Calculated properties

We ran HSE06 on ScInAl2O6 [No. 146] (remark: doubtful: it includes the strain energy of another functional's geometry) and found that its mixing enthalpy with respect to R32 InAlO3 and R32 ScAlO3 is -1.399 meV atom⁻¹.